Simulation summary

Crystal	Space group	System	Theory	Remark	Result
HfO2	Pca21	Al on Hf's site next to F on O's site, in its lowest form at each charge	DFT-HSE06	its two charges lie on unlike sites or axes; not checked against measurements	(0/2-) defect level above the top of the valence band 5.58 eV; dε(0/-2)/dP, referenced to the VBM -3 meV/GPa; pressure coefficient of the energy separation from the (0/-2) level up to the CBM 12 meV/GPa
S-substitutional P in freestanding ML 1T-ZrS2	-	-	rev-vdW-DF2	such values missed their lab check	(2+/+) defect level above the top of the valence band -0.12 eV; (2+/+) defect level below the bottom of the conduction band 1.26 eV; ε(+2/+1) − E_vac -6.72 eV; (+/-) defect level above the top of the valence band 0.36 eV; (+/-) defect level below the bottom of the conduction band 0.77 eV; ε(+1/-1) − E_vac -6.23 eV
zinc-blende GaAs	#216	interstitial Ru	DD-RSH-CAM	a lower state may be missing; spin-orbit coupling matters here, and is left out; less sure for a partly filled d or f shell; this method missed its lab check	(+/0) defect level above the top of the valence band 0.51 eV; donor ionization energy (+/0) 1.06 eV
4H-SiC	#186	O-on-C substitution, Wyckoff 2b site, 4-fold coordinated by Si, mean neighbour distance 1.88 Å	G0W0@r2SCAN + r2SCAN relaxation energies	the host's gap may be too narrow; not converged with the cell's size; not checked against measurements	(2+/+) defect level above the top of the valence band 2.27 eV; (+/0) defect level above the top of the valence band 2.68 eV
inverse spinel Zn2SnO4	#91	Hf-on-Zn substitution, at the 4a Wyckoff position with 6 O nearest neighbours, average distance 2.13 Å	HSE06 + a hydrogenic model with r2SCAN's band mass	spin-orbit coupling matters here, and is left out; less sure for a partly filled d or f shell; the host's gap may be too narrow	(2+/+) defect level above the top of the valence band 3.22 eV; (2+/+) defect level below the bottom of the conduction band 0.11 eV; (+/0) defect level above the top of the valence band 3.30 eV; donor ionization energy (+/0) 0.03 eV
CH on S's site in free-standing monolayer 1T-HfS2	-	-	r2SCAN+rVV10	depends on the cell's size; one charge is never the lowest in HSE06 (negative U); such values missed their lab check	acceptor ionization energy (0/-) 0.29 eV; (0/-) defect level below the bottom of the conduction band 1.34 eV; ε(0/-1) − E_vac -6.42 eV
C	#227	Sn on a lattice site	DFT-HSE06	not converged with the cell's size; the host's gap may be too narrow	(+/0) defect level above the top of the valence band 0.19 eV; donor ionization energy (+/0) 5.11 eV
B20 RuSi	-	interstitial Ti	r2SCAN with HSE06 band edges + a hydrogenic model with r2SCAN's band mass	an unsure finite-size correction; a lower state may be missing; spin-orbit coupling matters here, and is left out; less sure for a partly filled d or f shell; a level near a band edge may be too shallow; this method missed its lab check	(+/0) defect level above the top of the valence band 0.73 eV; donor ionization energy (+/0) 0.01 eV